First-principles data

| formula | space group | case | theory | remark | result |
|---|---|---|---|---|---|
| Hf1 O5 Y2 | #63 | (001) surface, film thickness 10.8 Å | vdW-DF-C09 | - | IP 4.46 eV |
| Al5 Ni1 Ti1 | #160 | Zr-on-Ti substitution (Zr$_{Ti}$), substituted fraction x = 1/4 | r2SCAN meta-GGA | - | a-axis length 2.865 Å; unit cell dimension c 45.40 Å; mean dopant–neighbour distance over the 12 closest atoms 2.879 Å; relative change in volume per atom 1.723 % |
| RaSrNiWO6 | F-43m | - | r2SCAN+rVV10 | not the ground state | highest spin magnetic moment among all atomic sites 1.718 μ_B |
| Cr8 Sn1 | #139 | - | PET-OMat-S (machine-learned potential) | - | K$_0$ 132 GPa |
| Au1 Ni1 Sn4 | #123 | neutral Sn-on-Au antisite (Sn$_{Au}$), 24-atom host supercell | r2SCAN+rVV10 | - | density of states N(E) averaged over approximately E$_F$ ± 0.4 eV 0.448 states/eV per atom |
| Mg2Cu2HfSiO8 | C2/m | - | HSE06 hybrid DFT | - | calculated VBM–CBM gap 2.53 eV |
| Ga2 V1 Zr6 | #189 | - | MACE-MPA-0 (machine-learned potential) | - | mean atomic volume 20.3 Å3/atom |
| K2Mg2Si2O7 | P-31m | (10-10) surface, 4.4 Å film | sX-LDA | - | electron affinity χ 1.23 eV |
| As1 Rh1 Sc1 | #189 | (10$\bar{1}$0) surface, film thickness 11.4 Å | r2SCAN meta-GGA | - | density of states N(E) averaged over approximately E$_F$ ± 0.2 eV 0.634 states/eV per atom |
| Sc4Cu3Ag3 | Amm2 | - | SG4 | - | density of states N(E) averaged over approximately E$_F$ ± 0.4 eV 0.674 states/eV per atom; mixing energy relative to Sc$_2$Ag$_3$ and Sc$_2$Cu$_3$ in the I4/mmm structure 24.87 meV atom⁻¹ |
| Cs2 Mg1 Sn1 Te4 | #121 | - | PBEsol+D3(BJ) | - | hole eff. mass (directional harmonic avg.) 0.528 m0 |
| Pt1 U1 | #166 | (11$\bar{2}$0) surface, film thickness 5.7 Å | PBEsol+SOC | - | magnetic moment per atom 0.60 μ_B/atom |